Simulation summary

Cu3AsSe4 [P-43m, cubic] by DFT (r2SCAN) (remark: without LO-TO splitting) => highest-frequency Γ mode without LO–TO splitting 214 1/cm
monoclinic gallium(III) sulfide [Cc, monoclinic], -1.2% (001) biaxial strain by SCAN+rVV10 (remark: doubtful: the cell isn't fully relaxed) => ΔE vs. the undeformed cell 2.038 meV atom⁻¹, average in-plane normal stress (+ tensile, − compressive) -0.907 GPa
Pb4PtS4Se [R-3m, rhombohedral] by DFT (r2SCAN) => formation energy per atom -0.47 eV per atom
EuRuIrGe2 [F222, orthorhombic] by DFT (r2SCAN) => cell volume per atom 18.4 Å^3/atom
RbKPdBr4 [Pmmm, orthorhombic] by DFT (r2SCAN) => lattice constant a 4.408 Å, unit cell dimension b 7.438 Å, cell length c 7.658 Å, ρ 3.642 g cm⁻³, mean nearest-neighbor separation 2.749 Å, shortest Rb–neighbor distance in the first coordination shell 3.512 Å
cubic sodium antimonide, -0.5% uniaxial strain parallel to [001] by vdW-DF-cx => ΔE vs. the undeformed cell 0.029 meV atom⁻¹, stress along the uniaxial loading direction (positive for tension) -0.067 GPa
LaYPd2 [Fm-3m], on the lattice of LaYAg2 by DFT (r2SCAN) => theoretical band-gap energy 0.00 eV
B2NP [P3m1, trigonal] by GFN1-xTB (tight binding) (remark: without LO-TO splitting) => highest-frequency Γ mode without LO–TO splitting 938 1/cm
CaSc2Ni3 [P4/mmm, tetragonal] by DFT-PBEsol => DOS near EF (about ±0.2 eV) 0.666 states/eV per atom
Zr2WGe2Si4 [C222] by DFT (LDA) => DOS near EF (about ±0.2 eV) 0.245 states/eV per atom
In5AlP2As4 [R3, rhombohedral] by SCAN+rVV10 => cell volume per atom 26.1 Å^3/atom
Cs2AgRhCl6 [P-3m1, trigonal] by DFT-PBEsol => lowest zone-center optical phonon frequency (negative if imaginary) 41.31 1/cm, one-third of the trace of the high-frequency dielectric tensor 3.422, polarization-averaged long-wavelength refractive index 1.850
Al3PAs2 [I-4m2] by evGW@r²SCAN => theoretical smallest valence-to-conduction band gap at the same k-point 2.862 eV
barium aluminum tantalate (Ba2AlTaO6) [P4/mmm, tetragonal] by DFT (r2SCAN) (remark: doubtful) => average electron effective mass 0.44 m_0
Mg7S2Se3Te2 [R3m, rhombohedral] by hybrid DFT (HSE06) => theoretical smallest valence-to-conduction band gap at the same k-point 2.250 eV, mh* (harmonic average over directions) 0.497 m_0
HfSnS2Se2 [Cm, monoclinic], -3% uniaxial strain parallel to [001] by r²SCAN+D3(BJ) => ΔE vs. the undeformed cell 6.846 meV atom⁻¹, stress along the uniaxial loading direction (positive for tension) -3.026 GPa